First-principles data

r2SCAN meta-GGA gives the (010) surface of BaGaSi5O2N7 (space group P1) (remark: may be polar) a γ_surf of 1.84 J/m2.

r2SCAN meta-GGA gives the (10-2) surface of PdIrO4 (space group P2/m) an electron work function of 6.22 eV.

r2SCAN+DMFT at 600 K with a fixed double counting, paramagnetic gives D023 MnPd3 (space group I4/mmm) a PM-state E_gap (DMFT) of 0.0 eV, a largest instantaneous local magnetic moment along one axis from DMFT of 4.22 μ_B and a DMFT long-time local moment along one axis in the paramagnetic state, maximum over sites of 4.10 μ_B.

r2SCANh predicts that PbTiO4 (space group I4_1md) has a ΔEf of -2.07 eV per atom.